NaTl2AsF6 (Fm-3m)
functional: DFT-r2SCAN
r²SCAN bandgap excluding SOC: 4.02 eV

tetragonal CeIrSi3 (I4mm)
functional: DFT-r2SCAN
CIELAB lightness: 78
CIELAB a* (+ red, − green): 2
CIELAB b*: 5
C*ab: 5

monoclinic PtNb8Se20 (C2/m)
functional: r2SCAN+rVV10
net spin moment: 0.00 μB per atom

tetragonal CaIrSn (P4/nmm)
functional: DFT-r2SCAN
ħω_p (intraband, unscreened): 3.35 eV
smallest principal Drude plasma energy ħω_p: 2.87 eV
lowest-energy plasmon: 12.39 eV
opaque-surface solar absorptance α_sol: 52 %
VLT (10 nm film): 30 %
hyperbolic window width: 0.00 eV

trigonal NbW2Te2Se4 (P3m1)
functional: r2SCAN+rVV10
mass per unit volume: 8.19 g/cm³

rhombohedral Ca2RuGa (R3m)
functional: r2SCAN+rVV10
hyperbolic window width: 0.00 eV
⟨ε2^inter⟩ (800–2500 nm): 23

Ba2AuIn4Ga3 (P-4m2)
functional: DFT-r2SCAN
In 5p orbital occupancy per atom: 2.2
In 5p-band center vs. EF (occupied states): -3.04 eV
Ga 4s orbital occupancy per atom: 1.2
Ga 4s-band center vs. EF (occupied states): -6.27 eV
Ga 4p orbital occupancy per atom: 2.4
Ga 4p-band center vs. EF (occupied states): -2.80 eV

Ba3Cu2Sn4 (C2/m)
functional: DFT-r2SCAN
wavelength at the reflectance minimum: 540 nm
reflectance at the dip minimum: 35 %

rhombohedral CsLaIn2Cl6 (R3)
functional: r2SCAN+rVV10
average Bader charge of Cs: 0.87 e
average Bader charge of La: 2.11 e
average Bader charge of In: 0.79 e
average Bader charge of Cl: -0.76 e

orthorhombic Y4CSe3 (Cmmm)
functional: DFT-r2SCAN
elastic tensor component C44: 49.4 GPa
elastic tensor component C55: 86.1 GPa
elastic tensor component C66: 45.9 GPa

NaBi(CO3)2 (C2/c)
functional: r2SCAN shifted to the HSE06 gap
direct absorption edge (α = 1 μm⁻¹): 5.46 eV
theoretical optical absorption onset relative to Eg: 0.00 eV
direct absorption edge (α = 10 μm⁻¹): 5.62 eV
absorption coefficient at 589 nm from direct transitions: 0.00 per μm
ideal solar cell efficiency η (thickness L = 0.5 μm, direct absorption): 0.0 %

tetragonal Pd5Au2In (I4/mmm)
functional: DFT-r2SCAN
DOS(EF) (with SOC): 0.50 per eV per atom